DFT results

compound & space group & theory & Γ-point frequency of the computational cell's topmost phonon branch [1/cm] \\
\hline
cubic Ca2OsH6 & No. 225 & PBEsol & 1930 \\